Calculated properties

According to DFT-r2SCAN, the (121) facet of Be$_2$GeS$_4$ (I$\bar{4}$, #82) (remark: may be polar) has a γ$_{surf}$ of 0.75 J m-2.
At the DFT-r2SCAN level, the (110) facet of ordered Ba$_{0.5}$Ca$_{0.5}$Si$_2$ (I$\bar{4}$m2, #119) shows a γ$_{surf}$ of 0.59 J m-2.
According to DFT-r2SCAN, the (101) surface of MnB4 (P42/nmc) has a γ$_{surf}$ of 0.42 J m-2.
According to DFT-r2SCAN, the (211) surface of Th2C3 (I-43d) has a γ$_{surf}$ of 1.50 J m-2.
According to r2SCAN+rVV10, the (111) surface of Cs2TeSeS (Cc) has a γ$_{surf}$ of 0.28 J m-2.
At the DFT-r2SCAN level, the (201) facet of Ta$_2$WB$_2$ (P4/mbm, #127) shows a γ$_{surf}$ of 3.39 J m-2.
According to DFT-r2SCAN, the (001) surface of Sc4Co2Cd2In3 (P2/m) has a γ$_{surf}$ of 1.02 J m-2.
According to DFT-r2SCAN, the (131) surface of Hf2Al3 (Fdd2) has a γ$_{surf}$ of 2.01 J m-2.
At the DFT-r2SCAN level, the (11$\bar{2}$0) facet of NiTe (R3m, #160) (no spin) shows a γ$_{surf}$ of 0.51 J m-2.
According to DFT-PBEsol, the (0001) facet of FePd$_2$Be$_{15}$ (P3m1, #156) has a γ$_{surf}$ of 2.13 J m-2.
According to DFT-r2SCAN, the (001) facet of Te$_7$Se$_2$ (P2/c, #13) has a γ$_{surf}$ of 0.06 J m-2.
According to DFT-r2SCAN, the (101) facet of Cs$_2$KSc(BO$_3$)$_2$ (P2$_1$, #4) has a γ$_{surf}$ of 0.34 J m-2.
At the DFT-r2SCAN level, the (10-14) surface of YAlSi (P63/mmc) shows a γ$_{surf}$ of 1.02 J m-2.
At the DFT-r2SCAN level, the (112) surface of Li2GaAlSi2 (P-4m2) shows a γ$_{surf}$ of 0.89 J m-2.
According to r2SCAN+rVV10, the (10$\bar{1}$0) facet of Sr$_4$Ga$_8$Ge$_{15}$ (R3, #146) (remark: may be polar) has a γ$_{surf}$ of 0.95 J m-2.
According to DFT-r2SCAN, the (11$\bar{2}$6) facet of Sc$_3$ON (R$\bar{3}$, #148) has a γ$_{surf}$ of 1.37 J m-2.